MACE-MPA-0 (machine-learned potential) run on Zr3Ta3Al2C4 [#156], neutral vacancy on the Ta sublattice (site 1 of 3), 36-atom cell, from the pure elements finished: energy of formation = 4.18 eV
DFT (r2SCAN) run on HgZn3Se3Te [P3m1], neutral Te vacancy, 32-atom cell, from the pure elements finished: energy of formation = 0.23 eV
r²SCAN+SOC run on La5In2As [#140], neutral vacancy on the La sublattice (14-fold site), 32-atom cell, from the pure elements (remark: doubtful: it includes the strain energy of another functional's geometry) finished: energy of formation = 1.43 eV
DFT (r2SCAN) run on Y5BSe4 [I4/m], neutral B vacancy, 40-atom cell, from the pure elements finished: energy of formation = 1.72 eV